- Hg₂CdSe₂Te (Cmc2₁, #36), (110) facet, 13.2 Å slab: r2SCAN meta-GGA surface energy per unit area 0.2 J/m^2
- SnInPd₄Ca₂ (P3̄m1, #164), (101̄0) facet, 11.8 Å slab: DFT (PBEsol) E_vac − E_F 3.5 eV
- akimotoite (magnesium metasilicate), yttrium-on-magnesium substitution (Y_Mg), 1 in every 8 substituted: r2SCAN meta-GGA substitution energy 3.5 eV
- NaRhSe2 (R-3m), neutral Rh-on-Na antisite, 28-atom cell, from the pure elements: r2SCAN meta-GGA ΔE_f 3.3 eV
- InZn₂Hf₃ (P4/mmm, #123): DFT (PBEsol) volume 18 Å3/atom
- chalcopyrite CdSnAs2 (I-42d), In substituting for Sn, 1 in 8: HSE06 hybrid DFT (remark: doubtful: it includes the strain energy of another functional's geometry) substitution energy 0.4 eV
- A15 Nb₃Si (Pm3̄n, #223), molybdenum-on-silicon substitution (Mo_Si), 1 in every 8 substituted: r2SCAN meta-GGA DOS near E_F (about ±0.4 eV) 0.884 states/eV per atom
- uranyl metaborate, sheet: N12 ionization potential (IP) 8.0 eV
- wurtzite cadmium selenide (P6₃mc, #186), tellurium-on-cadmium substitution (Te_Cd), 1 in every 18 substituted: r2SCAN+rVV10 calculated max. energy gap near E_F 0.570 eV, calculated electronic gap between occupied and empty levels 0.570 eV; vs expt.: undoped CdSe (P63mc): band gap = 1.7 eV (bulk)
- Hf5S8Se2 (P3m1), P substituting for S (site 6 of 8), 1 in 24: HSE06+D3(BJ) calculated electronic gap between occupied and empty levels 0.000 eV
- Ag₆La₅Sr (Cmmm, #65), (100) facet, 8.0 Å slab: r2SCAN meta-GGA DOS near E_F (about ±0.2 eV) 0.956 states/eV per atom
- Au₅SrBa₄ (P4/mmm, #123), (110) facet, 11.0 Å slab: r2SCAN meta-GGA surface energy per unit area 0.5 J/m^2